Simulation summary

Q: What does DFT-r2SCAN give for interstitial F in NbC (Fm-3m) (most stable site, F takes a site of C and pushes that atom out, F next to 6 Nb and 4 C, host C displaced off the lattice sites)?
A: The F vibrational energy ħω (lowest of three modes, frozen host lattice) is 29 meV, the intermediate ħω of the three localized F modes in a rigid host lattice is 31 meV and the highest vibrational mode energy ħω of F (host atoms fixed) is 39 meV.

Task: estimate the DFT-r2SCAN result for the V_Nb–F complex in niobium nitride (P-6m2, #187) (F next to 2 Nb and 4 N).
Answer: F vibrational energy ħω (lowest of three modes, frozen host lattice) 43 meV, intermediate ħω of the three localized F modes in a rigid host lattice 55 meV and highest vibrational mode energy ħω of F (host atoms fixed) 75 meV

Task: estimate the DFT-r2SCAN result for fluorine hopping between interstitial positions in zirconium diboride (P6/mmm, #191) (at the highest saddle for diffusion within the (001) plane, F next to 2 B).
Answer: lower vibrational energy ħω of F perpendicular to the migration path (host atoms fixed) 61 meV and upper local-mode energy ħω_⊥ of fluorine transverse to the path (frozen host) 72 meV

Q: What does DFT-r2SCAN give for the F–vacancy complex in rhenium (P63/mmc, #194) (F next to 3 Re)?
A: The F vibrational energy ħω (lowest of three modes, frozen host lattice) is 40 meV, the intermediate ħω of the three localized F modes in a rigid host lattice is 40 meV and the highest vibrational mode energy ħω of F (host atoms fixed) is 45 meV.